Compound; Symmetry; System; Theory; Electron affinity (EA) [eV]; measured
(11-20)-oriented cinnabar HgTe surface; -; terminated by Hg (out of 3 Hg), with 2 Te and 3 Hg beneath, from the bulk band edges; r²SCAN+rVV10; 4.23; HgTe (F-43m): electron affinity 5.5 eV
Na3BeAlSi2O8; P21212; (011) surface, ending in 2 O over Be, from the bulk band edges; r2SCAN meta-GGA; 1.85; -